DFT-r2SCAN predicts that InSb:Ge (F-43m, N_Ge = 9.0×10²⁰ cm⁻³, 6.25% of Sb sites) (periodic array of neutral dopants, at the undoped r2SCAN+rVV10 lattice, site symmetry -43m) (remark: not checked against measurements) has an average bond length around Ge of 2.635 Å, a displacement of the Ge atom from its ideal lattice site of 0.00 Å and a mean bond distance between the atom to be replaced and its first neighbours in the perfect host crystal of 2.824 Å.